Task: estimate the DFT-HSE06 result for B1 MgSe(110) (t_film = 9.7 Å).
Answer: calculated Eg (direct) 1.607 eV
When bulk MgSe (zinc blende, F-43m) is measured, the band gap is 4.05 eV (300 K).

Task: estimate the DFT-PBE result for zinc-blende Si0.5Sn0.5.
Answer: volume per atom 27.9 Å³/atom

Q: What does DFT-r2SCAN give for a (10-10) slab of KSnAs (approximately 7 Å thick, with Sb on the outermost As sites)?
A: The VBM depth below vacuum is 3.46 eV.

Task: estimate the DFT-PBE result for monoclinic BaGa2As2(010) in P21/c (t_film = 10.1 Å).
Answer: average nearest-neighbor distance ⟨dNN⟩ 2.619 angstrom, separation of the film's two opposite outermost atomic planes 8.499 angstrom and separation of the closest pair of atoms 2.327 angstrom

Task: estimate the vdW-DF2 result for RuCuAl4 in R-3m (remark: doubtful: it includes the strain energy of another functional's geometry).
Answer: formation energy from the elements -0.31 eV per atom

Q: What does rSCAN give for an isolated sheet of GeSSe (remark: doubtful)?
A: The VBM depth below vacuum is 5.75 eV.

Q: What does DFT-PBEsol give for orthorhombic TiSiO4(100) in Cmmm (t_film = 9.4 Å) (remark: doubtful: it includes the strain energy of another functional's geometry)?
A: The surface energy is 0.91 J m-2.

Q: What does non-SCC DFTB+LJ (tight binding) give for an isolated sheet of orthorhombic BN in Fmm2 (2L)?
A: The electron effective mass is 0.52 m_0.